[r²SCAN] KRb3Na2Ir2Br12 [#8]: computed direct gap E_g,dir = 2.020 eV
[OFR2] TiS2Br2 [#12]: computed direct gap E_g,dir = 1.057 eV
[DD-RSH-CAM] UCdO4 [R-3m], +4.5% biaxial strain in the (0001) plane, other dimensions held: computed direct gap E_g,dir = 4.537 eV
[rev-vdW-DF2] rhombohedral sulphur [#148]: computed direct gap E_g,dir = 1.949 eV
[HSE] CsY5S8 [#12], (001) in-plane biaxial strain of -3.6%: computed direct gap E_g,dir = 3.047 eV
[r²SCAN0] LaAlSiO [P63mc], at 2.5 GPa: computed direct gap E_g,dir = 2.387 eV
[HSE] Hf3ZrO8 [#38]: computed direct gap E_g,dir = 6.174 eV
[DD-r²SCANH] LaGaN2 [#152]: computed direct gap E_g,dir = 4.253 eV
[HSE] bismuth fluoride [#194], external pressure of 2.5 GPa: computed direct gap E_g,dir = 6.872 eV, median optical transition energy = 9.609 eV
[rev-vdW-DF2] GeSn4S7Se3 [P3m1]: computed direct gap E_g,dir = 0.612 eV
[HSE] disilver trioxide [#43]: computed direct gap E_g,dir = 1.913 eV
[GGA-PBEsol] RuAs4 [C2221]: computed direct gap E_g,dir = 0.429 eV